Simulation summary

Crystal & Symmetry & Case & Theory & Result \\
\hline
trigonal CdZn3S4 & P3m1 & -0.75% isotropic strain within the (10-10) plane & PET-MAD-S 1.6+D3(BJ) (machine-learned potential) & strain energy 0.845 meV per atom; mean in-plane normal stress in the tension-positive convention -0.894 GPa \\
Hf2Zr3S10 & - & two-dimensional (2D) nanosheet, under an in-plane biaxial strain of -2.4% & HSE06@PBE & E_vac − E_CBM 4.93 eV \\